Relaxed structures from a DFT study of the reaction SiH3CH3* → CH3* + SiH3* on Si-terminated NbSi2(10-12) precovered with 7.8 CH3O per nm²

They can include metastable forms and reference structures, such as a clean host or a free molecule. Learned potentials proposed many of the starting structures, and made any amorphous part.

A slab (C12H36Nb27O12Si60), relaxed in rev-vdW-DF2 with the first 45 atoms held:
147
Lattice="14.3393 0 0 -4.658 10.7008 0 0 0 25" pbc="T T F"
Si 10.837 1.617 6
Si 6.56 2.243 6.037
Si -0.275 5.184 6
Si 9.787 5.81 6.037
Si 2.952 8.751 6
Si -1.325 9.377 6.037
Si 13.782 0.504 6.487
Si 2.67 4.071 6.487
Si 5.897 7.638 6.487
Nb 8.364 0.541 6.881
Si 4.105 1.081 6.863
Nb 11.592 4.108 6.881
Si 7.332 4.648 6.863
Nb 0.479 7.674 6.881
Si 10.559 8.215 6.863
Nb 0.284 2.986 7.313
Nb 3.511 6.553 7.313
Nb 6.738 10.12 7.313
Nb 1.702 0.082 7.744
Nb 4.929 3.648 7.744
Nb 8.156 7.215 7.744
Si 9.119 3.031 7.763
Si -1.993 6.598 7.763
Si 1.234 10.165 7.763
Si 12.238 1.901 8.138
Si 1.126 5.468 8.138
Si 4.353 9.035 8.138
Si 6.803 2.023 8.588
Si 2.526 2.649 8.626
Si 10.03 5.59 8.588
Si 5.753 6.216 8.626
Si -1.082 9.157 8.588
Si 8.981 9.783 8.626
Si 9.748 0.911 9.076
Si -1.364 4.478 9.076
Si 1.863 8.045 9.076
Nb 4.331 0.947 9.47
Si 0.071 1.487 9.451
Nb 7.558 4.514 9.47
Si 3.298 5.054 9.451
Nb 10.785 8.081 9.47
Si 6.525 8.621 9.451
Nb 10.589 3.393 9.901
Nb -0.523 6.96 9.901
Nb 2.704 10.526 9.901
Nb 12.021 0.5 10.314
Si 5.099 3.433 10.32
Nb 0.909 4.067 10.315
Si 8.318 6.976 10.295
Nb 4.13 7.631 10.306
Si -2.791 10.581 10.325
Si 8.225 2.288 10.704
Si 11.467 5.861 10.687
Si 0.338 9.42 10.694
Si 2.737 2.449 11.23
Si 12.814 3.054 11.234
Si 5.939 5.997 11.232
Si 4.944 10.187 11.244
Si 1.695 6.628 11.26
Si 9.186 9.616 11.32
Si 5.731 1.348 11.714
Si -2.166 8.504 11.72
Si 8.94 4.882 11.764
Nb 0.321 1.428 11.967
Nb 3.518 4.969 11.989
Nb 6.792 8.531 11.997
Si 10.412 1.879 12.133
Si -0.684 5.493 12.118
Si 2.527 9.007 12.093
Nb 9.791 7.324 12.344
Nb 3.369 0.233 12.404
Nb 6.603 3.762 12.397
Nb 11.223 4.414 12.814
Nb 7.971 0.836 12.859
Si 4.198 7.45 12.941
Nb 0.069 7.975 12.88
Si 12.118 0.353 12.956
Si 0.948 3.937 12.958
Si 4.24 2.815 13.14
Si 7.45 6.346 13.106
Si -3.648 9.963 13.269
Si 0.998 10.287 13.449
Si -2.308 6.751 13.452
Si 8.906 3.168 13.623
Si 13.394 2.075 14.076
Si 2.305 5.543 14.128
Si 5.522 9.053 14.116
O 6.851 5.178 14.22
O 3.666 1.617 14.267
O 12.346 3.433 14.53
O 1.358 6.958 14.547
O 4.606 10.466 14.54
O -1.356 7.542 14.646
O 6.571 0.388 14.672
O -3.858 9.661 14.919
H 10.475 1.326 15.223
H 1.881 2.24 15.154
H -0.644 4.878 15.221
H 9.745 7.709 15.162
H 2.622 8.509 15.165
H 8.515 8.998 15.243
O 8.774 3.425 15.294
C 2.84 1.783 15.429
H 5.156 5.375 15.407
C 6.245 5.254 15.512
C 9.558 8.752 15.5
C 9.744 0.603 15.618
O -0.399 1.679 15.606
C -1.516 4.311 15.582
H 9.841 5.202 15.6
C 1.839 7.853 15.576
O 6.018 8.52 15.635
H 5.96 2.082 15.716
O 2.772 5.042 15.668
H 2.637 0.784 15.842
H 12.012 5.001 15.836
C 6.139 1.008 15.883
H 0.995 8.465 15.918
H 8.894 1.148 16.037
H 6.466 4.312 16.035
C -1.563 7.812 16.027
H 6.673 6.102 16.064
H 5.213 0.53 16.238
H 3.369 2.413 16.161
C 9.444 4.328 16.15
H -1.515 8.899 16.196
H 12.629 0.196 16.274
H -2.553 7.448 16.34
H 2.253 7.283 16.419
H 5.575 10.695 16.389
H -1.234 3.724 16.467
H 6.926 0.883 16.642
C 13.178 1.078 16.639
H 1.357 3.809 16.587
H -0.789 7.301 16.622
H 4.649 7.27 16.593
H 9.68 8.788 16.596
H 10.277 3.821 16.669
C 1.872 4.772 16.738
C 5.141 8.248 16.724
H 1.101 5.555 16.845
H 4.355 9.014 16.832
H 8.734 4.694 16.911
H 12.444 1.786 17.073
H 13.871 0.761 17.434
H 5.739 8.226 17.649
H 2.454 4.724 17.672
